Computed values

## Y2ScIn3Al2N8 [Pm]
vdW-DF results
remark: doubtful: it includes the strain energy of another functional's geometry
energy of mixing from YSc2AlN4 and YIn2AlN4 in the R3m structure: 16.08 meV/atom

## YScInAlN4 [Pm]
PBE results
remark: doubtful: it includes the strain energy of another functional's geometry
energy of mixing from YSc2AlN4 and YIn2AlN4 in the R3m structure: 25.53 meV/atom